DFT results

With PET-OMat-S (machine-learned potential), we obtain for GeSi2P4 (P2_1/m, monoclinic) (-1.2% biaxial strain in the (100) plane) an energy relative to the unstrained structure of 2.155 meV per atom and a direction-averaged in-plane stress σip (positive for tension) of -1.198 GPa. Calculations on RuCo3GeSi3 (R3, rhombohedral) (+1.6% uniaxial strain along [11-20]) with PET-OMat-S (machine-learned potential) yield an energy relative to the unstrained structure of 2.166 meV per atom and a uniaxial stress (+ tensile, − compressive) of 3.600 GPa. Calculations on GaAl3N4 (Pm, monoclinic) (+1.5% biaxial strain in the (001) plane) with DFT (PBEsol) yield an energy relative to the unstrained structure of 5.810 meV per atom and a direction-averaged in-plane stress σip (positive for tension) of 5.815 GPa. Calculations on Ni2InSb (Pmma, orthorhombic) (-1% uniaxial strain along [001]) with PET-OMat-S (machine-learned potential) yield an energy relative to the unstrained structure of 0.443 meV per atom and a uniaxial stress (+ tensile, − compressive) of -0.790 GPa. Calculations on HfCo4Al8 (I4/mmm, tetragonal) (+4.5% biaxial strain in the (110) plane) with MACE-MPA-0 (machine-learned potential) yield an energy relative to the unstrained structure of 44.67 meV per atom and a direction-averaged in-plane stress σip (positive for tension) of 10.68 GPa. Calculations on YLuO3 (R3c, rhombohedral) (-0.75% uniaxial strain along [11-20]) with PBE0 (remark: doubtful: it includes the strain energy of another functional's geometry) yield an energy relative to the unstrained structure of 1.053 meV per atom. Calculations on Hf3Zr2C2N3 (Cm, monoclinic) (+1.5% biaxial strain in the (100) plane) with PET-OMAD-S (machine-learned potential) yield an energy relative to the unstrained structure of 7.650 meV per atom and a direction-averaged in-plane stress σip (positive for tension) of 6.758 GPa. Calculations on wurtzite InAs (-1.5% biaxial strain in the (0001) plane) with GFN1-xTB (tight binding) yield an energy relative to the unstrained structure of 3.392 meV per atom and a direction-averaged in-plane stress σip (positive for tension) of -1.297 GPa. With vdW-DF-C09, we obtain for Nb3MoS8 (Pmm2, orthorhombic) (+2% uniaxial strain along [001]) an energy relative to the unstrained structure of 3.874 meV per atom and a uniaxial stress (+ tensile, − compressive) of 3.442 GPa. Calculations on beta-SiC (-2% biaxial strain in the (001) plane) with MS2 yield an energy relative to the unstrained structure of 13.26 meV per atom and a direction-averaged in-plane stress σip (positive for tension) of -9.787 GPa. Calculations on Fe2Co2N (P4/mmm, tetragonal) (+1.6% biaxial strain in the (001) plane, other dimensions held) with MACE-MPA-0 (machine-learned potential) yield an energy relative to the unstrained structure of 7.167 meV per atom and a direction-averaged in-plane stress σip (positive for tension) of 6.647 GPa. With GFN1-xTB (tight binding), we obtain for WMoS4 (P-6m2, hexagonal) (-1% biaxial strain in the (0001) plane) (remark: doubtful: it relaxed to a cell whose proportions differ from the given one's by over 8%) an energy relative to the unstrained structure of 2.340 meV per atom and a direction-averaged in-plane stress σip (positive for tension) of -2.212 GPa.